First-principles data

When an O vacancy near the interface of orthorhombic HfO2(100) on amorphous SiO2 (0.3 Å into the orthorhombic HfO2 from interface 2, total charge +1, reaction: H in the O vacancy → the vacancy + H on a nearby anion) is calculated with r2SCAN (remark: one path at one site in one model; only H's modes are counted; not checked against measurements), the ΔZPE of the forward barrier for H is -0.075 eV, the ΔE<sub>ZPE</sub>‡ (forward, D) is -0.053 eV, the zero-point energy correction to the reverse barrier for hydrogen is -0.161 eV, the ZPVE correction to the reverse reaction barrier with D is -0.114 eV, the zero-point energy correction to the reaction energy, with hydrogen is 0.086 eV and the ΔZPE of reaction for D is 0.061 eV.